Computed values

Q: What does r2SCAN give for Np2N (space group P-3m1, no. 164)?
A: The free-carrier plasma frequency is 2.70 eV, the RMS Fermi velocity is 1.96 ×10⁵ m/s, the resistivity–mean free path product (ρλ) is 14.1 ×10⁻¹⁶ Ω m², the minimum plasma energy ħω_p is 2.36 eV, the maximum plasma frequency is 2.86 eV and the ρλ product along the best axis is 13.2 ×10⁻¹⁶ Ω m².

Q: What does r2SCAN give for Pd5Se4 (space group P21/c, no. 14)?
A: The free-carrier plasma frequency is 2.73 eV, the RMS Fermi velocity is 3.69 ×10⁵ m/s, the resistivity–mean free path product (ρλ) is 25.9 ×10⁻¹⁶ Ω m², the minimum plasma energy ħω_p is 2.49 eV, the maximum plasma frequency is 2.91 eV and the ρλ product along the best axis is 23.1 ×10⁻¹⁶ Ω m².

Task: estimate the r2SCAN+rVV10 result for Y4SnSe2 (space group Cmcm).
Answer: free-carrier plasma frequency 2.27 eV, RMS Fermi velocity 2.89 ×10⁵ m/s, resistivity–mean free path product (ρλ) 29.9 ×10⁻¹⁶ Ω m², minimum plasma energy ħω_p 1.56 eV, maximum plasma frequency 2.56 eV and ρλ product along the best axis 24.2 ×10⁻¹⁶ Ω m²

Q: What does r2SCAN give for Zr5In3 (space group Fmmm)?
A: The free-carrier plasma frequency is 1.95 eV, the RMS Fermi velocity is 2.01 ×10⁵ m/s, the resistivity–mean free path product (ρλ) is 28.8 ×10⁻¹⁶ Ω m², the minimum plasma energy ħω_p is 1.65 eV, the maximum plasma frequency is 2.36 eV and the ρλ product along the best axis is 21.9 ×10⁻¹⁶ Ω m².

Q: What does r2SCAN give for CrRh6Ir2 (space group C2/m, no. 12)?
A: The free-carrier plasma frequency is 4.12 eV, the RMS Fermi velocity is 2.87 ×10⁵ m/s, the resistivity–mean free path product (ρλ) is 9.12 ×10⁻¹⁶ Ω m², the minimum plasma energy ħω_p is 3.85 eV, the maximum plasma frequency is 4.38 eV and the ρλ product along the best axis is 8.19 ×10⁻¹⁶ Ω m².

Task: estimate the r2SCAN result for SrPdTl2 (space group Cmcm, no. 63).
Answer: free-carrier plasma frequency 4.44 eV, RMS Fermi velocity 5.98 ×10⁵ m/s, resistivity–mean free path product (ρλ) 16.3 ×10⁻¹⁶ Ω m², minimum plasma energy ħω_p 3.93 eV, maximum plasma frequency 4.87 eV and ρλ product along the best axis 13.3 ×10⁻¹⁶ Ω m²

Task: estimate the r2SCAN result for La2YSn7 (space group Cmmm, no. 65).
Answer: free-carrier plasma frequency 3.52 eV, RMS Fermi velocity 5.89 ×10⁵ m/s, resistivity–mean free path product (ρλ) 26.6 ×10⁻¹⁶ Ω m², minimum plasma energy ħω_p 1.92 eV, maximum plasma frequency 4.29 eV and ρλ product along the best axis 18.5 ×10⁻¹⁶ Ω m²

Q: What does r2SCAN give for Ca2CuZn3 (space group Fmmm)?
A: The free-carrier plasma frequency is 5.82 eV, the RMS Fermi velocity is 7.30 ×10⁵ m/s, the resistivity–mean free path product (ρλ) is 11.7 ×10⁻¹⁶ Ω m², the minimum plasma energy ħω_p is 5.48 eV, the maximum plasma frequency is 6.05 eV and the ρλ product along the best axis is 10.8 ×10⁻¹⁶ Ω m².

Q: What does r2SCAN give for Sr2PdPt4Sb3 (space group P-4m2, no. 115)?
A: The free-carrier plasma frequency is 4.14 eV, the RMS Fermi velocity is 5.41 ×10⁵ m/s, the resistivity–mean free path product (ρλ) is 16.1 ×10⁻¹⁶ Ω m², the minimum plasma energy ħω_p is 2.99 eV, the maximum plasma frequency is 4.61 eV and the ρλ product along the best axis is 13.3 ×10⁻¹⁶ Ω m².

Task: estimate the r2SCAN result for Fe2AuAl (space group I4/mmm, no. 139).
Answer: free-carrier plasma frequency 5.63 eV, RMS Fermi velocity 6.73 ×10⁵ m/s, resistivity–mean free path product (ρλ) 11.6 ×10⁻¹⁶ Ω m², minimum plasma energy ħω_p 5.58 eV, maximum plasma frequency 5.66 eV and ρλ product along the best axis 11.3 ×10⁻¹⁶ Ω m²

Task: estimate the r2SCAN result for Sc4Mo2Al3C3 (space group C2/c, no. 15).
Answer: free-carrier plasma frequency 2.87 eV, RMS Fermi velocity 3.43 ×10⁵ m/s, resistivity–mean free path product (ρλ) 22.3 ×10⁻¹⁶ Ω m², minimum plasma energy ħω_p 1.44 eV, maximum plasma frequency 3.41 eV and ρλ product along the best axis 15.9 ×10⁻¹⁶ Ω m²

Task: estimate the r2SCAN result for TaIr3Ga2 (space group P4/mmm, no. 123).
Answer: free-carrier plasma frequency 6.00 eV, RMS Fermi velocity 8.70 ×10⁵ m/s, resistivity–mean free path product (ρλ) 12.3 ×10⁻¹⁶ Ω m², minimum plasma energy ħω_p 5.93 eV, maximum plasma frequency 6.04 eV and ρλ product along the best axis 11.5 ×10⁻¹⁶ Ω m²

Q: What does r2SCAN give for CaIn (space group Cmmm, no. 65)?
A: The free-carrier plasma frequency is 5.15 eV, the RMS Fermi velocity is 8.38 ×10⁵ m/s, the resistivity–mean free path product (ρλ) is 16.2 ×10⁻¹⁶ Ω m², the minimum plasma energy ħω_p is 3.10 eV, the maximum plasma frequency is 6.04 eV and the ρλ product along the best axis is 11.9 ×10⁻¹⁶ Ω m².

Q: What does r2SCAN give for TaFe2 (space group P63/mmc, no. 194)?
A: The free-carrier plasma frequency is 2.88 eV, the RMS Fermi velocity is 2.27 ×10⁵ m/s, the resistivity–mean free path product (ρλ) is 14.9 ×10⁻¹⁶ Ω m², the minimum plasma energy ħω_p is 2.74 eV, the maximum plasma frequency is 2.95 eV and the ρλ product along the best axis is 14.5 ×10⁻¹⁶ Ω m².

Q: What does r2SCAN give for Zr3Mo4 (space group I4/mmm)?
A: The free-carrier plasma frequency is 4.74 eV, the RMS Fermi velocity is 4.29 ×10⁵ m/s, the resistivity–mean free path product (ρλ) is 10.6 ×10⁻¹⁶ Ω m², the minimum plasma energy ħω_p is 3.70 eV, the maximum plasma frequency is 5.18 eV and the ρλ product along the best axis is 8.52 ×10⁻¹⁶ Ω m².

Task: estimate the r2SCAN result for Ca3Ni4Ge4 (space group I-43m).
Answer: free-carrier plasma frequency 2.94 eV, RMS Fermi velocity 2.88 ×10⁵ m/s and resistivity–mean free path product (ρλ) 17.9 ×10⁻¹⁶ Ω m²